crystal  space group  functional  result
Zr$_2$Fe$_2$Ge$_2$C  #12  r²SCAN  plasma energy 2.32 eV; Fermi-surface rms average of v$_F$ 3.33 ×10⁵ m/s; bulk resistivity × electron mean free path 32.6 ×10⁻¹⁶ Ω m²; lowest free-carrier plasma energy 2.07 eV; ω$_p$,max 2.59 eV; ρλ product along the best axis 27.0 ×10⁻¹⁶ Ω m²
Rh$_2$ZrAl  #139  r²SCAN  mean atoms-in-molecules (AIM) basin volume for Rh 20.9 Å^3; mean atoms-in-molecules (AIM) basin volume for Zr 12.1 Å^3; mean atoms-in-molecules (AIM) basin volume for Al 8.3 Å^3
ZnCr$_2$F$_{12}$  #2  r2SCAN+U+rVV10  in-plane hole effective mass 22 m_0; hole density-of-states effective mass 13 m_0; N$_V$ (300 K) 1.2e+21 cm^-3; valence-band separation E$_{v1}$ − E$_{v2}$ within the VBM spin channel 0.01 eV; absolute VBM↑–VBM↓ separation 0.82 eV
Sr2ScTaO6  Fm-3m  r2SCAN + SOC  valence-band spin-splitting energy 0.00 meV; valence-band spin-splitting coefficient α 0.00 eV Å; conduction-band spin-orbit splitting Δ$_{SO}$ 0.23 eV; conduction-band spin splitting 0.00 meV; conduction band spin splitting parameter α$_c$ 0.00 eV Å
Y$_2$MnIr$_4$Ge$_3$  #115  r²SCAN  Y 4d projected DOS at the Fermi level (states/eV per Y atom) 0.64; Mn 3d projected DOS at the Fermi level (states/eV per Mn atom) 0.40; Ir 5d projected DOS at the Fermi level (states/eV per Ir atom) 0.37; Ge 4s projected DOS at the Fermi level (states/eV per Ge atom) 0.037; Ge 4p projected DOS at the Fermi level (states/eV per Ge atom) 0.35
NiSiTe  #29  r²SCAN  intensity reflection coefficient at 450 nm 61 %; intensity reflection coefficient at 550 nm 60 %; intensity reflection coefficient at 633 nm 59 %; intensity reflection coefficient at 650 nm 59 %
Gd(NO$_3$)$_3$·6H$_2$O  #2  r2SCAN+rVV10  gadolinium site moment 6.88 Bohr magnetons
TiNbPdAu  #99  r²SCAN  distance between the nearest niobium and palladium atoms 2.71 angstrom; distance between the nearest titanium and gold atoms 2.71 angstrom
Sr$_{16}$Cu$_8$O$_{23}$  #2  r2SCAN+U  V/N 14.8 Å3/atom
BaCrF5  C2/c  r2SCAN+U  Cr quadrupolar coupling constant C$_Q$ (absolute value) 25.8 MHz; highest zero-field quadrupole resonance frequency of the Cr nuclei 14.1 MHz
Ca$_3$MgO  #221  r²SCAN  mean atoms-in-molecules (AIM) basin volume for Ca 16.6 Å^3; mean atoms-in-molecules (AIM) basin volume for Mg 54.2 Å^3; mean atoms-in-molecules (AIM) basin volume for O 18.0 Å^3
HfTi$_2$Ni$_2$Pd$_2$As$_4$  #6  r²SCAN  formation energy -0.78 eV atom⁻¹
Ca$_2$MgZn$_{16}$  #160  r²SCAN  hyperbolic bandwidth 0.00 eV; avg. Im ε$_{inter}$ for λ from 800 to 2500 nm 55
La$_4$SbPSe$_2$  #10  r2SCAN+rVV10  ħω_p (intraband, unscreened) 3.67 eV; minimum unscreened plasma energy over polarizations 3.59 eV; lowest volume plasmon energy E$_p$ 1.40 eV; energy width of the transparent range above the plasmon 0.31 eV; opaque-surface solar absorptance α$_{sol}$ 61 %; visible light transmittance of a 10 nm film 58 %
Cs2RbMo3F12  R-3m  r2SCAN+U  mean atoms-in-molecules (AIM) basin volume for Cs 39.5 Å^3; mean atoms-in-molecules (AIM) basin volume for Rb 25.1 Å^3; mean atoms-in-molecules (AIM) basin volume for Mo 13.0 Å^3; mean atoms-in-molecules (AIM) basin volume for F 16.4 Å^3
HfZrSnC  #186  r²SCAN  Fermi-level DOS including spin-orbit effects 0.40 per eV per atom
WNi$_{14}$Al  #123  r²SCAN  tungsten site moment -0.09 Bohr magnetons
A-site-ordered perovskite strontium copper titanate  -  HSE06  largest absolute integrated magnetization in any Cu atomic sphere 0.74 Bohr magnetons
Li5Mn3Cr2O10  P-1  r2SCAN+U  electric field gradient V$_{zz}$ at Cr 1.48 ×10²¹ V/m²; EFG asymmetry parameter η at the Cr site 0.60; Cr quadrupolar coupling constant C$_Q$ (absolute value) 5.38 MHz; highest zero-field quadrupole resonance frequency of the Cr nuclei 2.85 MHz
LaYAg  I4mm  r²SCAN  La 5d electron count per atom (filled states) 2.4; mean energy of the filled lanthanum 5d states measured from the Fermi level -1.18 eV; La 4f electron count per atom (filled states) 0.1; mean energy of the filled lanthanum 4f states measured from the Fermi level -0.83 eV; Y 4d electron count per atom (filled states) 2.0; mean energy of the filled yttrium 4d states measured from the Fermi level -1.24 eV
AgBSe$_2$  #33  r2SCAN shifted to the HSE06 gap  calculated onset energy in excess of the band gap E$_g$ 0.23 eV; direct-transition absorption onset at α = 10 × 10⁴ cm⁻¹ 3.41 eV; direct optical absorption coefficient α at λ = 589 nm 0.00 per μm; limiting efficiency of a 0.5-micrometre-thick solar cell based on the direct absorption spectrum 5.4 %
Sr(ClO$_4$)$_2$·4H$_2$O  #2  r2SCAN+rVV10  in-plane electron effective mass 0.59 m_0; electron DOS effective mass 0.56 m_0; N$_C$ (300 K) 1.1e+19 cm^-3; energy separation to the next conduction band 1.17 eV; hole mass 22 m_0; in-plane hole effective mass 18 m_0
BaPdAgAu  #160  r²SCAN  interband part of Im ε(ω) at a photon energy of 3 eV 7.3; interband part of Im ε(ω) at a photon energy of 5 eV 4.1
Y$_8$Pt$_3$Se$_4$S  #166  r²SCAN  interband part of Im ε(ω) at a photon energy of 3 eV 5.0; interband part of Im ε(ω) at a photon energy of 5 eV 6.8